First-principles data

cubic gallium monoarsenide, complex of nitrogen at the arsenic position and silicon at the gallium position, charge -1, atom: N with 1 Si at 1.72 Å and 2 Ga at 1.96 to 1.97 Å, part of the defect
functional: PBEsol ΔSCF on r2SCAN geometries
remark: such values missed their lab check; one k-point can split like atoms by about 0.3 eV
N 1s BE shift referenced to the nitrogen-on-arsenic defect with charge 0: -1.07 eV

Cl substituting for Al at the metastable form of the coincidence interface of NiAl(110) with N-terminated wurtzite AlN(000-1), one solute atom per 0.93 nm², matched at 8:11 surface cells, rotated by 12.4°, AlN strained by 3.7% and -2.7%
functional: RPBE
remark: the same calculation in r2SCAN missed its lab check; an idealized interface, with no sites tried inside the AlN; the clean interface may be only metastable; the conductor would break within itself first; the fracture surfaces are metastable
Rice-Wang embrittlement energy per solute atom, signed negative for embrittlers and positive for cohesion enhancers, solute ending up on the NiAl fracture surface: -3.04 eV

4H-SiC (space group P6₃mc) in which Bi replaces 6.25% of the C atoms (3.0×10²¹ cm⁻³), neutral dopants periodically arranged on hexagonal sites (4 Si neighbors, symmetry 3m), undoped lattice constants from r2SCAN, SOC omitted
functional: DFT (r2SCAN)
remark: not checked against measurements; another form is close in energy, and other methods may prefer it; the valence band edge is ill-defined
computed mean energy of the lowest minority-spin impurity band in the gap (above the valence band edge): 0.37 eV
computed bottom of the lowest minority-spin impurity band in the gap (above the valence band edge): -0.03 eV
computed top of the lowest minority-spin impurity band in the gap (above the valence band edge): 0.87 eV
occupancy f of the lowest minority-spin impurity band (IB) in the gap: 100 %
share on Bi of the lowest minority-spin impurity band in the gap: 30 %
projection of the lowest minority-spin in-gap impurity band onto the atoms adjacent to Bi: 18 %

the gas-phase ligand exchange TaBr5 + AlH(CH3)2 → TaHBr4 + Al(CH3)2Br
functional: ωB97X-D3(BJ)
entropy of reaction at 298 K and 1 bar: 14.1 J/(mol K)
ΔZPVE from reactants to products: 5.5 kJ/mol

atomic F adsorbed on Rh(111)
functional: detailed balance with unit sticking on RPBE//rev-vdW-DF2
remark: the same calculation in rev-vdW-DF2 missed its lab check on binding energies
base-10 logarithm of the desorption rate constant in s⁻¹ at 200 °C: -19.7
base-10 logarithm of the desorption rate constant in s⁻¹ at 300 °C: -13.7
base-10 logarithm of the desorption rate constant in s⁻¹ at 400 °C: -9.6

Si2H6* + F* → SiH3SiH2* + HF* over Mo(110) at an F precoverage of 10.7 per nm², cell cross-section 1.12 nm^2
functional: harmonic transition-state theory on r2SCAN+rVV10//rev-vdW-DF2
remark: the same calculation in rev-vdW-DF2 missed its lab check on clean surfaces' barriers; the layer rearranges into a higher form than its reference, and a lower one may exist; an adsorbed state may be short-lived; it may split as it lands; the layer has a lower arrangement that the search missed; a lower minimum lies just before the saddle
log10 of the forward rate constant in site⁻¹ s⁻¹ at 200 °C and unit coverages: 3.2
log10 of the forward rate constant in site⁻¹ s⁻¹ at 300 °C and unit coverages: 4.8
log10 of the forward rate constant in site⁻¹ s⁻¹ at 400 °C and unit coverages: 5.9

gas-phase ligand exchange Rh(CH2CHCHCH2)Cp + AlH3 → RhH(CH2CHCHCH2) + AlH2Cp
functional: PBE0-D3(BJ)//ωB97X-D3(BJ)
remark: not checked against measurements
enthalpy of reaction at 298 K: 150.6 kJ/mol

Si substituting for Co at the coincidence interface of B20 CoSi(001) with bcc Ta(110), one antisite atom per 1.15 nm², matched at 6:15 surface cells, rotated by 1°, Ta strained by 2.7% and -3.2%
functional: RPBE
remark: the same calculation in r2SCAN missed its lab check; an idealized interface, with no sites tried inside the Ta; the interface was relaxed in a higher electronic state; the host has moments that may be an artifact; the conductor would break within itself first
per-antisite change in the ideal work of separation (Rice–Wang), CoSi fracture surface, negative if embrittling: -0.25 eV

clean TiN(100), surface Ti atom (bonded to 5 N, and to Cl of the adsorbate; 0.1 Å below the adsorbate-free surface's top heavy atom; one of 4 alike) beside intact adsorbed SiCl4, θ = 0.86 nm⁻²
functional: RPBE ΔSCF on r2SCAN+rVV10 geometries
remark: its lab check passed, but had no case like this; its calibration, in a metal, may not carry over; at best metastable, as a reacted form is lower
Ti 2p3/2 XPS peak position on a Fermi-referenced binding-energy scale calibrated with one measured line: 454.77 eV

Si(111):F with one F per top Si, etch step (*Si)2SiF2 → the surface without it + SiF2(g) (SiF2 leaving; once the site has reacted with 1 F2), 1.15 nm^2 surface supercell
functional: r2SCAN+rVV10
remark: an adsorbed atom starts beneath the surface; other bonds change too
ZPE correction to the reaction energy with products fully separated: -0.12 eV

non-crystalline Ta2O5 with 4.7 surface OH groups per square nanometer, reaction O-H* + HfI4 → O-HfI3* + HI, simulation cell cross-section 1.27 nm²
functional: rev-vdW-DF2//r2SCAN+rVV10
remark: r2SCAN+rVV10 missed its lab check on barriers; one patch of a glass that a learned potential made; the slab has a lower form
ΔETS (vs. separated reactants): -1.40 eV

gas-phase DEA reaction AsO2Cl + e⁻ → AsO2 + Cl⁻
functional: B2GP-PLYP-D3(BJ)//ωB97X-D3(BJ)
remark: not checked against measurements
thermodynamic energy threshold E_thr at 0 K: -0.95 eV